Formula	Symmetry	Case	Theory	Remark	Result
Ag₃NO₃Se	R3c, no. 161	+1.5% strain along [11̄00], no Poisson relaxation	r²SCAN	-	mean distance to the nearest neighbour 1.868 Å; shortest distance from Ag to its first shell of neighbours 2.151 Å; longest distance from Ag to its first shell of neighbours 2.187 Å
Co4Ni4N	I4/mmm	+2.4% uniaxial strain along [001]	PBEsol	-	volume 10.0 Å³/atom
CsBrF₂	R3̄m, no. 166	-	PBEsol	doubtful	hole mass (harmonic mean over directions) 3.296 m_e
A15 Cr₃Ru	-	-	OFR2	-	volume 11.9 Å³/atom